Computed values

Q: What does PET-MAD-S 1.6 (machine-learned potential) give for cubic ZnY3N (Pm-3m, no. 221) (remark: without LO-TO splitting)?
A: The highest zone-center phonon is 382 cm⁻¹.

Task: estimate the PET-MAD-S 1.6+D3(BJ) (machine-learned potential) result for monoclinic InGaPoSe2 (Cc, no. 9) (remark: without LO-TO splitting).
Answer: highest zone-center phonon 260 cm⁻¹

Q: What does DFT-r2SCAN give for hexagonal Ni2Co3Pd (P-6m2, no. 187) (-0.5% biaxial strain in the (11-20) plane) (remark: without LO-TO splitting)?
A: The highest zone-center phonon is 297 cm⁻¹.

Task: estimate the DFT-PBEsol result for TaNbAsN (Pc) (remark: without LO-TO splitting).
Answer: highest zone-center phonon 784 cm⁻¹

Task: estimate the DFT-PBEsol result for trigonal BeCd2Se3 (P3m1, no. 156) (remark: without LO-TO splitting).
Answer: highest zone-center phonon 538 cm⁻¹

Task: estimate the DFT-PBEsol result for tetragonal WMoRh2 (I4/mmm, no. 139) (remark: without LO-TO splitting).
Answer: highest zone-center phonon 244 cm⁻¹

Task: estimate the DFT-r2SCAN result for Cs2K2ZnAs2 (R-3m) (remark: without LO-TO splitting).
Answer: highest zone-center phonon 324 cm⁻¹

Task: estimate the DFT-PBEsol result for rhombohedral PbB2GeO6 (R-3, no. 148) (remark: without LO-TO splitting).
Answer: highest zone-center phonon 1219 cm⁻¹

Task: estimate the MACE-MPA-0+D3(BJ) (machine-learned potential) result for ZrSn2S4Se2 (P3m1) (+3% uniaxial strain along [11-20], other dimensions held) (remark: without LO-TO splitting).
Answer: highest zone-center phonon 324 cm⁻¹

Q: What does PET-OMat-S (machine-learned potential) give for orthorhombic ThTeF2 (Pmmn, no. 59) (-2.4% uniaxial strain along [001], other dimensions held) (remark: without LO-TO splitting)?
A: The highest zone-center phonon is 373 cm⁻¹.

Task: estimate the DFT-PBEsol result for monoclinic molybdenum diphosphide (MoP2) (C2/m, no. 12) (+3% biaxial strain in the (001) plane) (remark: without LO-TO splitting).
Answer: highest zone-center phonon 435 cm⁻¹

Q: What does DFT-HSE06 give for Al2In2PAsSb2 (Fmm2) (+2% uniaxial strain along [100], other dimensions held) (remark: without LO-TO splitting)?
A: The highest zone-center phonon is 349 cm⁻¹.

Task: estimate the rVV10 result for trigonal Zr3Sn2S5Se5 (P3m1, no. 156) (remark: without LO-TO splitting).
Answer: highest zone-center phonon 312 cm⁻¹

Task: estimate the PET-OMAD-S (machine-learned potential) result for hexagonal Rb2NaP (P6_3/mmc, no. 194) (-0.75% biaxial strain in the (0001) plane) (remark: without LO-TO splitting).
Answer: highest zone-center phonon 176 cm⁻¹

Task: estimate the PET-OMat-S (machine-learned potential) result for hexagonal Sc3Sn (P6_3/mmc, no. 194) (remark: without LO-TO splitting).
Answer: highest zone-center phonon 238 cm⁻¹

Task: estimate the DFT-r2SCAN result for triclinic Hg2InAlI4 (P1, no. 1) (+1.5% biaxial strain in the (001) plane) (remark: without LO-TO splitting).
Answer: highest zone-center phonon 333 cm⁻¹